Simulation summary

The (010) face of LiSrSb in No. 62 (7.1 Å thin film) was studied in PBEsol, where its E_vac − E_VBM equals 3.30 eV.